First-principles data

LDA gives In2Sn7 (R-3m) (compare: mixture) a volume in LDA of 25.79 Å³ per atom and a formation energy in LDA of -0.001 eV per atom.